Compound  Space group  System  Functional  Density of states within about 0.2 eV of the Fermi level [states/eV per atom]
Ti5Co(10-10) slab  P6_3/mmc  film thickness 4.7 Å  WC  1.648
CaAgCuSi2  -  (100) film, about 8 Å thick, with Zn for the outermost Ag  DFT-r2SCAN  0.354